Calculated properties

* oxygen on Ti(0001), after 100 L of O2 at 350 K: the mean of r²SCAN and BEEF-vdW (remark: a bulk oxide is more stable) differential adsorption energy ΔE_diff of the last O adatoms -4.48 eV, ⟨E_ads(O)⟩ -5.48 eV
* monolayer Pt/Ru(0001) surface with oxygen adsorbed from 1000 L of O2 at 450 K: the mean of r²SCAN and BEEF-vdW differential adsorption energy ΔE_diff of the last O adatoms -0.37 eV, ⟨E_ads(O)⟩ -0.31 eV